According to HSE06 hybrid DFT, Zn4STe3 (space group R3m) (remark: doubtful: it includes the strain energy of another functional's geometry) has a formation energy of -0.6 eV/atom. At the PET-OMat-S (machine-learned potential) level, Os4Al (space group I4/m, No. 87) (remark: without LO-TO splitting) shows a highest zone-center phonon frequency of 285 cm-1.